First-principles data

Compound & Symmetry & Case & Method & Remark & Result \\
\hline
SnTe$_{3}$O$_{8}$ & No. 206 & - & DFT-HSE06 & - & least vertical distance from the electrons' band to the next, near its edge, in HSE06, up to 5 eV 0.30 eV \\
MgGaAlON$_{2}$ & No. 36 & - & DFT-HSE06 & - & least vertical distance from the electrons' band to the next, near its edge, in HSE06, up to 5 eV 2.48 eV \\
BaGeSiO$_{5}$ & No. 11 & carriers: electrons & DFT-HSE06 & - & least vertical distance from the electrons' band to the next, near its edge, in HSE06, up to 5 eV 0.71 eV \\
ScGaO$_{3}$ & No. 12 & - & DFT-HSE06 & - & least vertical distance from the electrons' band to the next, near its edge, in HSE06, up to 5 eV 0.69 eV \\
YInTe$_{2}$ & No. 166 & carriers: both & DFT-HSE06 & - & least vertical distance from the electrons' band to the next, near its edge, in HSE06, up to 5 eV 0.47 eV; hole mass in HSE06, in the lightest direction 0.12 mₑ; hole mass in HSE06, in the heaviest direction 0.19 mₑ; assured density-of-states mass of the holes in HSE06 0.16 mₑ; complexity factor of the holes in HSE06 1.0; assured complexity factor of the holes in HSE06 1.0 \\
SrSi$_{4}$O$_{9}$ & No. 150 & - & DFT-HSE06 & - & least vertical distance from the electrons' band to the next, near its edge, in HSE06, up to 5 eV 0.76 eV \\
Al$_{4}$Ge$_{3}$O$_{12}$ & No. 18 & carriers: electrons & DFT-HSE06 & - & least vertical distance from the electrons' band to the next, near its edge, in HSE06, up to 5 eV 1.76 eV \\
zircon-type LuAsO$_{4}$ & - & - & DFT-HSE06 & - & least vertical distance from the electrons' band to the next, near its edge, in HSE06, up to 5 eV 2.19 eV \\
CdSb$_{2}$O$_{4}$ & No. 135 & carriers: electrons & DFT-HSE06 & - & least vertical distance from the electrons' band to the next, near its edge, in HSE06, up to 5 eV 0.27 eV \\
CaNdAlO$_{4}$ & No. 65 & - & DFT-HSE06 & without spin-orbit coupling & least vertical distance from the electrons' band to the next, near its edge, in HSE06, up to 5 eV 1.63 eV \\
MgCdBe$_{2}$S$_{4}$ & No. 7 & carriers: electrons & DFT-HSE06 & - & least vertical distance from the electrons' band to the next, near its edge, in HSE06, up to 5 eV 0.62 eV \\
BaGeN$_{2}$ & No. 64 & carriers: electrons & DFT-HSE06 & - & least vertical distance from the electrons' band to the next, near its edge, in HSE06, up to 5 eV 0.54 eV \\